{"compound": "Sc2In3YP6", "space_group": "P3m1", "method": "DFT-LDA", "electronic density of states near the Fermi level (within about 0.4 eV) [states/eV per atom]": 0.252}
{"compound": "Mn3Si2", "space_group": "R-3m", "method": "AM05", "heat of formation [eV per atom]": -0.32}